Computed values

trigonal La₃In₂Si [P-3m1, No. 164]; LDA (remark: doubtful: it includes the strain energy of another functional's geometry); formation energy: -0.51 eV atom⁻¹
cubic PbSe₂ [Pa-3, No. 205], +2.4% equibiaxial strain in (111), other strain components zero; r²SCAN; lowest ω_opt(Γ) (< 0 if imaginary): 13.40 cm⁻¹
rhombohedral ZnY₂GeO₆ [R-3, No. 148]; PET-OMat-S (machine-learned potential); average volume per atom: 11.6 Å3/atom
tetragonal YLuVAsO₈ [I-4m2, No. 119]; PBE0; calculated band gap Eg: 5.82 eV
orthorhombic Ag₁₀SiGe [Imm2, No. 44]; HSE06; calculated band gap Eg: 0.00 eV
orthorhombic MgZnO₂ [Pmn2₁, No. 31]; optPBE-vdW; average volume per atom: 12.8 Å3/atom
rhombohedral Ba₃Lu₄O₉ [R32, No. 155], +2% equibiaxial strain in (0001), other strain components zero; r²SCAN (remark: doubtful: two programs disagree under PBEsol); E_strained − E_unstrained: 11.34 meV per atom
MgZn4SSe4 [I-4m2], -1% uniaxial strain along [001]; PBEsol; lowest ω_opt(Γ) (< 0 if imaginary): 46.58 cm⁻¹